Simulation summary

Q: What does r2SCAN meta-GGA give for MgWF6 (Fm-3m)?
A: The ΔE_f is -2.91 eV/atom.

Task: estimate the r2SCAN-L result for Ag2CdSnS2Se2 (Fmm2).
Answer: ΔE_f -0.41 eV/atom

Q: What does r2SCAN+SOC give for GaAl₃N₃As (Cm, no. 8)?
A: The ΔE_f is -0.79 eV/atom.

Q: What does r2SCAN+rVV10 give for HfTi₂Au₂NiAl₃ (Amm2, no. 38)?
A: The ΔE_f is -0.58 eV/atom.